* cubic SnTe(100) on top of 6H SiC(10-10): r²SCAN+rVV10 with HSE06 band edges valence offset (film less substrate) 2.08 eV, conduction offset (film less substrate) -0.578 eV
* R-3m CaCN2(01-12) on Pca21 ZrO2(100): r²SCAN+rVV10 with HSE06 band edges valence offset (film less substrate) 1.73 eV, conduction offset (film less substrate) 1.08 eV